Simulation summary

Within r2SCAN, Al2FeMn2 in No. 139 is found to have a density ρ of 5.56 g/cm3, an energy relative to competing phases of 57 meV atom⁻¹, an atomisation energy per atom of 3.88 eV per atom and a D(EF) of 0.51 per eV per atom.
MoAl2InO6 in No. 164 was studied in r2SCAN, where its density ρ equals 5.63 g/cm3 and its atomisation energy per atom equals 5.72 eV per atom.
Sc2ZrTaN5 in C2/m was studied in r2SCAN, where its density ρ equals 6.28 g/cm3, its energy relative to competing phases equals 39 meV atom⁻¹ and its atomisation energy per atom equals 6.85 eV per atom.
Experimentally, NbNaO3 (orthorhombic, Pbcm) has a density of 4.55 g/cm³. Within r2SCAN, NbNaO3 in No. 122 is found to have a density ρ of 3.84 g/cm3, an energy relative to competing phases of 114 meV atom⁻¹ and an atomisation energy per atom of 5.83 eV per atom.
Al3ZnO5 in No. 2 was studied in r2SCAN, where its density ρ equals 4.64 g/cm3, its energy relative to competing phases equals 96 meV atom⁻¹, its atomisation energy per atom equals 5.81 eV per atom and its D(EF) equals 0.01 per eV per atom.
Within r2SCAN+U, VGaO3 in No. 161 is found to have a density ρ of 5.61 g/cm3 and an energy relative to competing phases of 48 meV atom⁻¹.
Al2Mn4Ni5Mg2Ge5O24 in No. 1 was studied in r2SCAN, where its density ρ equals 5.21 g/cm3 and its atomisation energy per atom equals 5.21 eV per atom.
Within r2SCAN, ScRhB in P2/m is found to have a density ρ of 6.81 g/cm3, an energy relative to competing phases of 89 meV atom⁻¹, an atomisation energy per atom of 6.07 eV per atom and a D(EF) of 0.29 per eV per atom.